DFT results

We ran r2SCAN+rVV10//rev-vdW-DF2 on the reaction COOH* → COH* + O* on Rh(211) (remark: the same calculation in rev-vdW-DF2 missed its lab check; the slab's lower magnetic state isn't used) and found that its E_TS − E_IS, with the adsorbed reactant as initial state is 1.32 eV. We ran r2SCAN+rVV10 on the etch step (*Ge)2(*GeH)SiF + HF(g) → (*Ge)2SiF2 + *GeH2 (HF breaking the Si-Ge dimer bond; Ge in place of three of the site's Si neighbours) on Si(100)-(2×1), with one H on each dimer atom (1.18 nm² cell) (remark: this method missed its lab check on barriers) and found that its intrinsic activation energy (relative to the adsorbed reactant) is 1.32 eV, its energy of the TS referenced to the separated reactants is 1.00 eV and its E_b,rev is 2.45 eV. We ran ωB97M-V//ωB97X-D3(BJ) on the reaction WSF4⁺(g) → WF4(g) + S⁺(g) (remark: not checked against measurements) and found that its dissociation energy D_0 is 3.99 eV. When the aqueous cleavage of the Si-O bond of Si(NH2)3-OSiH3 (a cluster model of silicon oxynitride) by OH⁻ (3 further explicit waters, etchant at 1 mol/L, associative path) is calculated with PBE0-D3(BJ)/SMD//B3LYP-D4 (remark: this method missed its lab check), the overall free-energy barrier ΔG‡ (25 °C, largest climb from the reactants or any earlier minimum) is 66.9 kJ/mol and the log₁₀(k_TST/s⁻¹) per bond (25 °C, [etchant] = 1 M) is 1.1. When gaseous LaCl2(OMe) (name: dichloro(methoxo)lanthanum) is calculated with PBE0-D3(BJ)//ωB97X-D3(BJ) (remark: not checked against measurements), the vertical IE is 9.80 eV, the IE_ad is 9.24 eV, the vertical electron affinity (VEA) is 0.99 eV, the AEA is 1.05 eV and the vertical detachment energy of the anion is 1.20 eV. When the reaction MoO2Cl2 → MoO2Cl* + Cl* at a full inhibitor layer of acetylacetone (enol) (bound by Hacac → C5H7O2* + ½ H2; 2.5 per nm²), less one molecule per cell, on pristine Ru(0001) (surface cell area 1.57 nm²) is calculated with r2SCAN+rVV10 (remark: not checked against measurements), the ΔE_rxn (separated reactants → adsorbed products) is -3.50 eV. When AlB2-type B2Mg is calculated with RPBE (remark: not checked against measurements), the Fermi surface area (both spin channels included) is 32.7 Å⁻², the Fermi velocity averaged over the Fermi surface is 9.11 ×10⁵ m/s and the density of states at the Fermi level is 0.235 states/(eV atom). We ran HSE06 (partly with r2SCAN force constants) + T-matrix and Boltzmann transport on an Y-for-Zn substitution in rhombohedral GaInO4Zn (R3m) (ordered cell, q = +1, no phonon-electron scattering, isotropic average) (remark: the same calculation in r2SCAN missed its lab check on dopants that give free carriers; the defect's scattering is probably a little low; the real, disordered material conducts heat much less well) and found that its defect density required to reduce the lattice thermal conductivity by 10% at 300 K is 4.8e+19 cm⁻³. When the reaction O-H* + MoO2Br2 → O-MoOBr2(OH)* on amorphous TiO2 surface with an OH density of 4.1 nm⁻² (surface cell area 1.46 nm²) is calculated with HSE06-D3(BJ)//r2SCAN+rVV10 (remark: not checked against measurements; one patch of a glass that a learned potential made), the ΔE_rxn (separated reactants → adsorbed products) is -1.34 eV. When the reaction SiH2(g) + H* → SiH3* (insertion in a surface bond) at a surface C atom on H-covered 4H-SiC(000-1) (0.98 nm² supercell) is calculated with transition-state theory on RPBE//r2SCAN+rVV10 (remark: not checked against measurements; a structure isn't fully relaxed), the log10 of the rate in s⁻¹ per unoccupied site for gas-phase reactant at 1 Torr crossing the barrier at 1100 °C is 0.5, the log10 of the rate in s⁻¹ per unoccupied site for gas-phase reactant at 1 Torr crossing the barrier at 1350 °C is 1.0 and the log10 of the rate in s⁻¹ per unoccupied site for gas-phase reactant at 1 Torr crossing the barrier at 1600 °C is 1.3. We ran DFT (r2SCAN) on polar orthorhombic (Pca21) Hf0.5Zr0.5O2 with Si on 3.12% of the cation sites (stress-free, one quasi-random Zr16Hf15SiO64 cell, uniform polarization reversal with the polar and spacer layers swapping roles) (remark: not checked against measurements) and found that its energy of the polarization-reversed state with respect to the starting state, for a fixed dopant arrangement is 1.0 meV per formula unit and its spontaneous polarisation along c, taken as half the switched charge is 48.0 μC cm⁻². When the reaction GeCl4(g) → GeCl3* + Cl* (dissociative adsorption; GeCl3 goes to the Si atom and Cl to the Ge atom) at neighbouring atoms of two dimers in one row (bare Si and bare Ge) on hydrogen-passivated (2×1) reconstruction of the silicon (001) surface, outside the reaction site (2.36 nm² supercell) is calculated with r2SCAN+rVV10 (remark: this method missed its lab check on barriers; a lower path may exist), the activation barrier from the adsorbed state is 0.19 eV, the apparent barrier referenced to separated reactants is -0.19 eV, the energy barrier of the reverse step is 2.63 eV and the max(E_j − E_i) over all states i and later states j of the reaction path is 0.19 eV.